DFT results

| Formula | Space group | System | Functional | Remark | Calculated electronic band gap [eV] | experiment |
|---|---|---|---|---|---|---|
| LiNbO3-type ZnTiO3 | - | shear strain of +0.75% between the [0001] and [1-100] directions | vdW-DF | - | 3.03 | unstrained ZnTiO3 (R-3): band gap = 3.1 eV |
| Sr2MnWO6 | P21/c | - | r²SCAN+rVV10 | not the ground state | 0.73 | - |
| CsGeBiI6 | P312, No. 149 | - | HISS | - | 3.38 | - |
| cesium potassium silver arsenide Cs3KAg2As2 | Pm, No. 6 | constrained to the Cs3KAg2P2 lattice | DD-r²SCANH | - | 2.02 | - |
| CuAu-ordered Ga2PAs | - | - | GW (G0W0@PBE) | - | 1.66 | GaP0.5As0.5 (alloy, F-43m): band gap = 2.05 eV |
| intermetallic Mn2Mg5Ga | Pbam, No. 55 | - | r2SCAN | - | 0.00 | - |
| magnesium silver tin selenide MgAg2SnSe4 | I-42m, No. 121 | - | TPSSh | - | 0.88 | - |
| silver bismuth selenide Ag3BiSe4 | Fmm2, No. 42 | - | PBEsol | - | 0.00 | - |
| intermetallic Ca2ReRh3 | R-3m, No. 166 | - | r2SCAN | - | 0.00 | - |
| Sn3GeO8 | Pmmm | -1% biaxial strain in the (010) plane | HSE06@PBE | - | 2.81 | - |
| yttrium platinum germanide YPt2Ge2 | P4/nmm, No. 129 | at 6 GPa | r²SCAN-L | - | 0.00 | - |
| Sr4TaSbN2O6 | Amm2, No. 38 | - | DD-PBE0 | - | 4.45 | - |
| intermetallic Ba3SrMg4 | P4/mmm, No. 123 | uniaxial strain ∥ [001]: +3% | HSE12s | - | 0.00 | - |
| intermetallic Sr2AgBi | P4/mmm, No. 123 | P4/mmm ordering, 67% unlike pairs | WC | - | 0.00 | - |
| lead zinc oxide PbZn2O3 | Immm, No. 71 | - | HSE06 | - | 2.74 | - |
| Cs2O8IBr | I-4m2, No. 119 | - | TPSS | - | 2.96 | - |
| Rb2MgIBr3 | Immm | at 4.5 GPa | optB86b-vdW | - | 3.70 | - |
| lanthanum zinc oxide La3ZnO | Pm-3m, No. 221 | - | r²SCAN+rVV10 | - | 0.00 | - |
| intermetallic CoSn2 | I4/mcm, No. 140 | +1.6% biaxial strain parallel to (100) | vdW-DF2 | - | 0.00 | - |
| lithium niobium sulfide LiNbS3 | R-3, No. 148 | - | SCAN+rVV10 | - | 1.28 | - |
| intermetallic Hf5Fe | C2/m, No. 12 | +1.5% axial strain along [001] at fixed cross-section | PBEsol | - | 0.00 | - |
| Cu2SnTe3 | Imm2 | - | HSE06 | doubtful | 0.28 | - |
| C4Cl6Ge2O4Ru | P2_1/c, No. 14 | at 4 GPa | r²SCAN+rVV10 | - | 3.44 | - |
| V2Pt3S4Se6 | P3m1, No. 156 | +0.75% biaxial strain parallel to (0001) | HSE06+D3(BJ) | - | 0.00 | - |
| strontium platinum lithium arsenide Sr2Pt3LiAs4 | P-4m2, No. 115 | - | HSE06 | - | 0.00 | - |
| InAl3As2P2 | P3m1, No. 156 | - | DD-PBE0 | - | 2.12 | - |
| scandium gallium nitride Sc3GaN2 | P6_3/mmc, No. 194 | - | PBEsol | - | 0.00 | - |
| intermetallic V2WNb2 | R-3m, No. 166 | constrained to the V2WMn2 lattice | PBEsol+DMFT | - | 0.00 | - |
| tantalum silver aluminum germanide TaAg2Al2Ge | I4/mmm, No. 139 | constrained to the TaNi2Al2Ge lattice | HISS+SOC | - | 0.00 | - |
| Ti3AuIn2 | P4/mmm | +3% biaxial strain in the (001) plane, other dimensions held | PBEsol | - | 0.00 | - |
| fcc Rn | - | input structure in space group R-3m | r²SCAN+rVV10 | - | 5.35 | - |
| hafnium zirconium titanium nitride HfZr2TiN2 | Pm, No. 6 | - | HSEsol | - | 0.00 | - |